First-principles data

the Σ43 (335)[1-10] symmetric tilt grain boundary in diamond-cubic C was studied in DFT-r2SCAN (remark: not checked against measurements), where its work of separation equals 7.75 J/m^2.

an unsupported (101) slab of rutile TiO2 (space group P42/mnm) containing 6 cation layers (2×1 cell, with 2 HCl taken up on each face per 50 Å² cell) was studied in one-shot HSE06 on r2SCAN+rVV10 orbitals and geometries (remark: not checked against measurements; sensitive to the arrangement of H; the k-mesh can miss a band edge), where its ionisation energy (mean of both faces) equals 8.80 eV.

Within r2SCAN+rVV10, a Co atom (in C5H5Co; bonded to 5 C, and to 3 Si of the surface) of the adsorbed product of the step Si-H* + CoCp2 → Si-Co(C5H5)* + CpH on dimerized Si(100) (2×1) with a monolayer of H, one on each dimer atom (coverage 0.85 per nm²) (remark: the product may have lower forms) is found to have a Co-C bond length (min) of 2.07 Å, a distance from Co to its farthest bonded C neighbor of 2.15 Å, a d_min(Co_ads–Si_surf) of 2.31 Å, a Co-Si bond length to surface (max) of 2.32 Å and a perpendicular height above the outermost heavy atom of the adsorbate-free substrate of 1.0 Å.

Within r2SCAN+rVV10//rev-vdW-DF2, the reaction Mo(CH2CHCH2)Cp(CO)2* → Mo(CH2CHCH)Cp(CO)2* + H* on Mo(110) (remark: this method puts whole depositions too far uphill) is found to have a Δ_rE for separately adsorbed species of -1.17 eV.

Within PBE0-D3(BJ)//ωB97X-D3(BJ), gaseous Zn(MeCp)2 (name: bis(methylcyclopentadienyl)zinc) (remark: not checked against measurements) is found to have a VIE of 7.27 eV, an adiabatic IP of 7.00 eV, an adiabatic electron affinity (anion optimises to a rearranged structure) of 0.47 eV and an anion VDE (rearranged anion structure) of 1.75 eV.

An O atom (bonded to H and C, and to Zn of the surface; donating an H bond to O) of intact adsorbed acetic acid on hydroxylated wurtzite ZnO(0001) with a bridging OH density of 5.6 × 10¹⁴ cm⁻² (coverage 0.92 per nm²) was studied in r2SCAN+rVV10 (remark: the slab has an unscreened polarization field; at best metastable, as a reacted form is lower; a bond of the surface opens), where its O–H bond length equals 0.99 Å, its O–C bond length equals 1.49 Å, its d(O–Zn_surf) equals 2.06 Å, its length of the hydrogen bond donated to oxygen, measured between H and the acceptor equals 1.75 Å and its perpendicular height above the outermost heavy atom of the adsorbate-free substrate equals 0.6 Å.

Within ωB97X-D3(BJ), the ligand redistribution IrF6(g) + AlCl3(g) → IrClF5(g) + AlCl2F(g) is found to have a Δ_rS(298 K, 1 bar) of 24.5 J/(mol K) and a zero-point vibrational energy contribution to the heat of reaction of -0.9 kJ mol⁻¹.

Within r2SCAN on r2SCAN+rVV10 geometries, intact adsorbed MoO2Cl2 on bare amorphous InGaZnO4 (coverage 0.86 per nm²) (remark: one small patch, and a learned potential made the glass; partly dissociated, with a bond stretched by over 18%; at best metastable, as a reacted form is lower) is found to have an E_vac(with adsorbate) − E_vac(without adsorbate) of 0.07 eV.